First-principles data

[PBEsol on HSE06 geometries] GaN (gallium(III) nitride), missing N atom adjacent to a Fe-on-Ga substitution, charge +3, spin 5/2, about C3v symmetry, nucleus: Ga with 4 N at 1.93 to 1.97 Å, 3.29 Å from the atom with the most spin, mean of 6 alike (remark: the sign means little, as η is near 1): quadrupole coupling eQVzz/h of ⁶⁹Ga = 8.58 MHz